At the r2SCAN and r2SCAN+rVV10 level, Pb2Se5 (P1) shows a frequency of the highest polar LO mode of 250 cm⁻¹.